Computed values

formula & space group & system & method & remark & result \\
\hline
BaPH & R3m & - & r2SCAN & - & enthalpy of formation -0.9 eV per atom \\
Nb$_{5}$Zn & P$\bar{6}$2m & with the lattice vectors of Zr$_{5}$Zn & OFR2 & - & DOS near E$_{F}$ (about ±0.2 eV) 1.420 states/eV per atom \\
AgMg$_{2}$GaSe$_{4}$ & I$\bar{4}$2m & - & PBEsol & without LO-TO splitting & ω$_{max}$(Γ) 281 cm⁻¹ \\
C54 RuAl$_{2}$ & - & -0.5% (100) biaxial strain & r²SCAN+SOC & - & elastic strain energy 0.899 meV atom⁻¹; mean in-plane stress σ$_{∥}$ (positive = tensile) -2.117 GPa \\
HfSiO4 & I41/amd & +1.5% shear strain between [110] and [001] & HSE06 & - & calculated minimum direct band gap 7.119 eV \\
SrBe2P2 & P-3m1 & - & r2SCAN & - & enthalpy of formation -0.8 eV per atom \\
Pb$_{3}$CdS$_{2}$Se$_{2}$ & R3m & - & SCAN+rVV10 & doubtful & electron band mass 0.17 m0 \\
GaB$_{2}$P$_{2}$Sb & P3m1 & - & PET-MAD-S 1.6 (machine-learned potential) & - & enthalpy of formation 0.0 eV per atom \\
In$_{2}$Al$_{2}$NP$_{3}$ & Pmm2 & uniaxial strain ∥ [010]: -1.5% & HSE06 & - & calculated minimum direct band gap 0.930 eV; elastic strain energy 2.007 meV atom⁻¹; σ (uniaxial, tension positive) -2.168 GPa \\
Y3PdZn2 & P-3m1 & - & HSE12s & - & calculated band-gap energy 0.0 eV \\
SiGeS$_{4}$ & I4$_{1}$/a & - & MACE-MPA-0+D3(BJ) (machine-learned potential) & - & enthalpy of formation -0.5 eV per atom \\
YSeF & P-6m2 & - & r2SCAN & - & ⟨ε$_{∞}$⟩ 5.928; n$_{avg}$ (long-wavelength limit, mean over directions) 2.435 \\
Pb4CdS3Se2 & I4mm & +0.75% biaxial strain in the (110) plane & r2SCAN & - & min. optical phonon freq. at Γ (imag. as negative) -42.94 cm⁻¹ \\
HgZn$_{2}$SSe$_{2}$ & Imm2 & - & HSE06 & - & atomic volume 24 Å3/atom \\
CaLaNiCu & Amm2 & -4.5% uniaxial strain along [001] & HSE06 & without LO-TO splitting & ω$_{max}$(Γ) 181 cm⁻¹ \\
strontium metasilicate & Pm$\bar{3}$m & uniaxial strain ∥ [110]: +3% & LC-ωPBE & - & calculated minimum direct band gap 10.77 eV \\
Ru$_{2}$Ga$_{3}$ & I4/mmm & uniaxial strain ∥ [100]: -0.75% & MACE-MPA-0 (machine-learned potential) & - & atomic volume 14 Å3/atom \\
ScTi$_{4}$Cu & P4/mmm & - & r2SCAN & - & ρ$_{0}$ × λ (∥ c) 24.14 10⁻¹⁶ Ω m² \\
ZrZn$_{5}$ & Cmmm & - & HISS & - & elastic Debye temperature θ$_{D}$ 367.1 K \\
Cu$_{3}$In & Pm$\bar{3}$m & - & LDA & - & enthalpy of formation 0.0 eV per atom \\
MgCa2S3 & Immm & - & MACE-MPA-0 (machine-learned potential) & - & min. optical phonon freq. at Γ (imag. as negative) 17.96 cm⁻¹ \\
Sc$_{2}$HfN$_{3}$ & P$\bar{3}$m1 & - & PBEsol & - & elastic stiffness constant C$_{33}$ 457.7 GPa; elastic stiffness constant C$_{44}$ 182.6 GPa; intraband plasma frequency ω$_{p}$ (isotropic average) 5.383 eV; basal-plane Drude plasma energy ħω_p 5.741 eV; ω$_{p}$ ∥ c 4.586 eV; orientation-averaged ρλ product 14.55 10⁻¹⁶ Ω m² \\
Sc$_{2}$In$_{2}$YN$_{5}$ & R$\bar{3}$m & - & revTPSS & - & directional harmonic mean hole mass ⟨1/m$_{h}$*⟩⁻¹ 0.413 m0 \\
CsLiHfBr$_{4}$Cl$_{2}$ & C2 & - & PET-MAD-S 1.6 (machine-learned potential) & - & min. optical phonon freq. at Γ (imag. as negative) 26.59 cm⁻¹ \\